Calculated properties

- an O vacancy with added 2 H near the interface of monoclinic HfO2(001) on amorphous SiO2, 0.5 Å into the monoclinic HfO2 from interface 2: HSE06 (remark: one site in one model) M_tot (spin) for charge state +2 0.00 Bohr magnetons
- Ru(0001) surface with a 1/4 ML p(2×2) oxygen adlayer in hcp hollow sites, Si atom (bonded to N and 3 C) of intact adsorbed SiMe3(NMe2), 0.99 nm⁻² coverage: PBEsol ΔSCF on r²SCAN+rVV10 geometries (remark: its lab check passed, but had no case like this; the hole is probably overscreened in this small cell) Si 2p3/2 XPS peak position on a Fermi-referenced binding-energy scale calibrated with one measured line 100.60 eV
- acetic acid attack in water that cleaves the Si–O bond of a Si(OH)3-OSiH3 cluster used to model SiO2, microsolvated by 3 extra waters, 1 mol/L etchant, associative route: ωB97M-V/C-PCM//B3LYP-D4 (remark: this method missed its lab check; in ωB97M-V/SMD it lies below a neighboring minimum, so is no barrier from that side) ΔG(TS2, Si–O cleavage + H transfer) vs. separated reactants at 25 °C 75.4 kJ/mol
- amorphous Ga2O3, O atom (neighbours Ga at 1.87 Å (which has 4 O), Ga at 1.92 Å (5 O), Ga at 1.99 Å (6 O); 2.27 Å from the defect) at an O vacancy holding one H (charge 0; as H on metal; the missing O was bonded to 4 Ga; nearest metals Ga at 1.6 Å, Ga at 2.0 Å, Ga at 2.2 Å, Ga at 2.2 Å and Ga at 3.3 Å): LAK on r²SCAN geometries (remark: a learned potential made the glass; it may ionize in a larger cell; this form is never the stable one in HSE06) s-like net spin within the atom's PAW radius 0.005 electrons, p-orbital spin population in the atom's PAW sphere 0.045 electrons
- isolated neutral Ca–Sn diatomic system, lowest-energy electronic solution found, classical scattering integral over the repulsive part of the pair potential, energy as ECM: scalar-relativistic ωB97M-V (remark: not checked against measurements) momentum-transfer cross section at 100 eV 4.71 Å², momentum-transfer cross section at 300 eV 2.76 Å², momentum-transfer cross section at 1000 eV 1.42 Å², momentum-transfer cross section at 3000 eV 0.708 Å²
- near-interface N dangling bond with two Si back bonds for Si3N4 on polar-oriented GaN, 3.3 Å into the amorphous Si3N4 from interface 2, the N face, (000-1), of GaN against Si3N4, total charge 0, reaction: N-H → bare N + H on a nearby anion: HSE06 (remark: one path at one site in one model; not checked against measurements) backward barrier 0.45 eV
- Fe at the Σ5 (310)[001] symmetric tilt grain boundary in bcc Mo, one solute atom per 0.78 nm²: r2SCAN (remark: only its sign was checked against measurements) ΔW_sep per solute atom (Rice-Wang), solute at the most stable site of either fracture surface, negative for embrittlement -0.62 eV, solute-induced change in work of separation, with the solute at its most stable site on either fracture surface -0.13 J/m²
- monoclinic hafnium dioxide, Os_Hf center, lowest formation energy configuration for each q: HSE06 (remark: the supercell may bias an open shell's anisotropy; not checked against measurements) formation energy change ΔE_form of the defect in charge state 0 for a -1.5% hydrostatic change in cell volume -23 meV, formation energy change ΔE_form of the defect in charge state 0 for a +1.5% hydrostatic change in cell volume 31 meV, formation enthalpy change of the defect in charge state 0 with -2% equibiaxial strain in the (001) plane -208 meV, formation enthalpy change of the defect in charge state 0 with +2% equibiaxial strain in the (001) plane 162 meV, change in defect formation energy at -1% strain under uniaxial stress along [100], charge state 0 -6 meV, change in defect formation energy at +1% strain under uniaxial stress along [100], charge state 0 3 meV